First-principles data

Within PBEsol, Rb2KInI4 [P2/m, #10] is found to have a lowest ω_opt(Γ) (< 0 if imaginary) of 22.01 cm-1, an average high-frequency dielectric constant of 3.596 and an orientationally averaged refractive index in the long-wavelength limit of 1.896.
Within PET-OMat-S (machine-learned potential), Zr5Cr [Cmmm] (remark: doubtful: it relaxed to a cell whose proportions differ from the given one's by over 8%; without LO-TO splitting) is found to have a highest phonon wavenumber at q = 0 (without LO–TO splitting) of 210 cm-1.
Cs4Na4PoTe3 [I4mm, #107] was studied in HSE06, where its highest phonon frequency at q = 0 for the cell used in the calculation equals 174.2 cm-1 and its alloy formation enthalpy from the P4/nmm parent compounds CsNaPo and CsNaTe equals 1.101 meV per atom.
Within LDA, BaSrGe [F-43m] is found to have a lowest ω_opt(Γ) (< 0 if imaginary) of 97.12 cm-1.
Within SG4, GaAl3P3Sb [Pmm2, #25] is found to have a formation energy per atom of -0.30 eV/atom.
Al5P2As3 [I-4m2, #119] was studied in r2SCAN (remark: doubtful), where its electron effective mass m* equals 0.33 m0.
RhNi2Sn [P4/mmm, #123] was studied in optB88-vdW, where its DOS within ~0.2 eV of EF equals 1.074 states/eV per atom, its Fermi-surface average of vF equals 2.118 10⁵ m/s, its degree of spin polarisation around EF equals -22.62 % and its largest local magnetic moment (spin contribution) equals 0.224 μ_B.
Within HSE06, Hf2S [P6_3/mmc, #194] (uniaxially strained by +1.2% along [11-20]) is found to have a calculated energy band gap of 0.00 eV.
Sr2PdPt [R3m] was studied in r2SCAN, where its lowest ω_opt(Γ) (< 0 if imaginary) equals 75.10 cm-1.
CsRbSn2O3 [R-3m] was studied in LDA, where its Debye temperature derived from elastic moduli equals 244.7 K.
Within optPBE-vdW, NaSc2BiO6 [R3, #146] is found to have a volume of 13.2 Å^3/atom.
Al4P2AsSb [Amm2] (-0.75% biaxial strain in the (001) plane) was studied in HSE06, where its calculated energy band gap equals 0.99 eV.
Within WC, PbHfO3 [R3m, #160] (-1.5% (0001) biaxial strain) is found to have a strain energy per atom of 5.909 meV per atom and a mean biaxial stress (tension positive) of -4.320 GPa.
PdTeO3 [P2_1/m, #11] (biaxially strained by +1% in the (001) plane, cell otherwise fixed) was studied in r2SCAN+rVV10, where its lowest ω_opt(Γ) (< 0 if imaginary) equals 88.31 cm-1.
Within WC, Ba2LaNbO6 [I4/m, #87] is found to have a calculated energy band gap of 3.04 eV.
Within HSE06, Pb2Zn2SSe3 [Pm] (on the lattice of Pb2Cd2SSe3) is found to have a calculated energy band gap of 0.75 eV.